methylated amorphous SiO₂ with 2.8 Si-CH₃/nm² and 1.4 OH/nm² (model of SiOCH), bis(cyclopentadienyl)dihydridomolybdenum adsorbed, simulation cell cross-section 1.45 nm² by ωB97M-V//r2SCAN+rVV10 (remark: not checked against measurements; one patch of a glass that a learned potential made; the slab may have a lower form) → molecular adsorption energy (negative if bound) -0.96 eV